Computed values

formula  space group  case  method  remark  result
CuRu2O6(10-10) surface  P321  -  RPBE  -  E_ad of H using RPBE -0.87 eV; adsorption energy of CH3 calculated with the RPBE functional 0.48 eV; H adsorption energy minus CH3 adsorption energy (RPBE) -1.35 eV
Ta4Nb2W3(110) surface  I4/mmm  slab: large  RPBE  -  E_ad of H using RPBE -0.88 eV
Fe5Pd7  C2/m  (001) surface  RPBE  -  E_ad of H using RPBE -0.26 eV; E_ad of S using RPBE -1.382 eV; hydrogen adsorption energy minus sulfur adsorption energy calculated with the RPBE functional 1.12 eV
SrCu(0001) surface  P6_3/mmc  -  RPBE  -  E_ad of H using RPBE -0.41 eV
Zr2TaSi2  P4/mbm  (001) surface, slab: large  RPBE  -  E_ad of H using RPBE -1.01 eV; adsorption energy of OH calculated with the RPBE functional -2.297 eV; H adsorption energy minus OH adsorption energy (RPBE) 1.28 eV
Y2Ge(10-10) surface  P-62m  -  RPBE  -  E_ad of H using RPBE -0.98 eV
In3SbTe3(010) surface  Cm  -  RPBE  relaxed again to a volume 14% larger than its try's  E_ad of H using RPBE 0.77 eV
Bi3Se4(0001) surface  R-3m  -  RPBE  -  E_ad of H using RPBE 0.38 eV
NiAs-type PtSb  P6_3/mmc  -  RPBE  -  E_ad of H using RPBE -0.03 eV; H adsorption energy minus OH adsorption energy (RPBE) -0.53 eV
Er2MgSe4 spinel  -  -  RPBE  +0.83 eV on another face  E_ad of H using RPBE 1.20 eV
ScZr  P-6m2  (10-11) surface  RPBE  -  E_ad of H using RPBE -1.001 eV
Mn3Co4Al(100) surface  I4/mmm  slab: large  RPBE  -  E_ad of H using RPBE -0.69 eV; E_ad of S using RPBE -2.46 eV; hydrogen adsorption energy minus sulfur adsorption energy calculated with the RPBE functional 1.76 eV